compound, theory, remark, standard half-cell reduction potential versus SHE [V]
aqueous half-reaction [MoOF(OH)4]²⁻ + H⁺ + e⁻ ⇌ [MoF(OH)5]²⁻, r2SCAN-D4/SMD//B3LYP-D4 with 12 explicit outer waters, the method's mean absolute error on like measurements is 0.30 V, -0.63
aqueous half-reaction [MoCl(OH)3(H2O)2] + e⁻ ⇌ [MoCl(OH)3(H2O)2]⁻, ωB97M-V/SMD//B3LYP-D4 with no outer waters and a literature proton hydration energy, this method missed its lab check; the method's mean absolute error on like measurements is 0.49 V; a structure keeps a stray imaginary mode, -0.74
aqueous half-reaction [PtCl3(OH)3]²⁻ + 2 H⁺ + 2 e⁻ ⇌ [PtCl3(OH)]²⁻ + 2 H2O, ωB97M-V/SMD//B3LYP-D4 with 12 explicit outer waters plus a DLPNO-CCSD(T) correction found without them, the method's mean absolute error on like measurements is 0.09 V, 1.04
aqueous half-reaction [SnCl2(OH)2(H2O)2] + 2 H⁺ + 2 e⁻ ⇌ [SnCl2(H2O)2] + 2 H2O, ωB97M-V/SMD//B3LYP-D4 with 12 explicit outer waters, the method's mean absolute error on like measurements is 0.19 V, 0.12